crystal, system, theory, electron affinity [eV]
GdFeO3-type BiRhO3(001) slab, 5.3 Å film, HSE, 3.28